First-principles data

We ran r2SCAN with half a core hole on an O atom (of a hydroxyl; neighbours Ga at 1.84 Å (which has 4 O), In at 2.12 Å (5 O); H at 1.004 Å; 1.0 Å from the defect) at interstitial H (charge +1; as a hydroxyl; nearest metals Ga at 2.4 Å, In at 2.6 Å, Zn at 2.7 Å, Zn at 2.7 Å and Ga at 2.9 Å) in a-InGaZnO4 (cooling rate 3 K/ps) (1 eV broadening, energy scale calibrated to ZnO's measured peak) (remark: such values missed their lab check; a learned potential made the glass) and found that its O K-edge absorption onset at a cross section of 0.25 Mb is 533.59 eV, its O K-edge XAS centroid (528–548 eV) is 540.33 eV, its E_peak (O K-edge XAS, peak 1 of 2) is 537.2 eV and its O K-edge absorption peak energy (2nd of 2 peaks) is 541.4 eV.